Simulation summary

compound & case & method & remark & result \\
\hline
Cu self-diffusion along the Σ17 (410)[001] symmetric tilt grain boundary in fcc Cu & - & RPBE & the same calculation in r2SCAN missed its lab check; may depend on the cell's width & migration barrier of the Cu self-interstitial (along [1-40]) 2.32 eV \\
α-cristobalite SiO2 (101) with silanol number αOH = 4.9 nm⁻² (single silanols) & C atom (in a molecule with no bond to the surface; bonded to H and 2 C) of intact adsorbed 2,2,6,6-tetramethyl-3,5-heptanedione (enol), coverage 0.61 × 10¹⁴ cm⁻² & r2SCAN ΔSCF on r2SCAN+rVV10 geometries & its lab check passed, but had no case like this & core-level C 1s binding energy (from the vacuum level of the adsorbate-free surface, calibrated to one measured line) 290.20 eV \\